DFT results

AgGaGeO4 (I-4) | r²SCAN | lowest ω_opt(Γ) (< 0 if imaginary) 67.89 cm-1 | ⟨ε_∞⟩ 3.354 | orientationally averaged refractive index in the long-wavelength limit 1.831